Computed values

formula; space group; system; method; remark; result
hcp Al; P63/mmc; +0.8% uniaxial strain along [0001]; PBEsol; doubtful: the k-mesh, or the interpolation on it, may be too coarse; "E_strained − E_unstrained 0.598 meV/atom; stress along the uniaxial loading direction (positive for tension) 1.472 GPa"
KLa2MnO5; Immm; moments aligned in the same direction; AM05; -; V/N 15 Å^3/atom
Ti2VS2Se4; P3m1; -; r2SCAN+D3(BJ); -; V/N 21 Å^3/atom
Sn4Ge2S3Te3; P2/m; at 1.5 GPa; r2SCAN; -; "length of lattice vector a 7.302 Å; cell length b 4.150 Å; c-axis length 10.47 Å; density 5.752 g/cm³; mean distance to the closest neighbouring atom 2.816 Å; shortest S nearest-neighbour distance 2.682 Å"